- GeSb2Se2Te2 (R-3m, rhombohedral): r2SCAN V/N 27 Å³ per atom
- Ti4WMo3C4 (R3m, rhombohedral): HSE06 V/N 12 Å³ per atom
- InZrCu4 (F-43m, cubic): MS0 V/N 14 Å³ per atom
- CuAl2Se3I (Cm, monoclinic), at 2 gigapascals: r2SCAN V/N 24 Å³ per atom
- LaHfAs2 (R-3m, rhombohedral): PBEsol V/N 23 Å³ per atom
- Au4Si (I-42m, tetragonal), uniaxial strain ε = -1.5% along [110]: PET-OMat-S (machine-learned potential) V/N 18 Å³ per atom
- BaYZn4 (Immm, orthorhombic): rev-vdW-DF2 V/N 24 Å³ per atom
- ruarsite (RuAsS): HSE06 V/N 16 Å³ per atom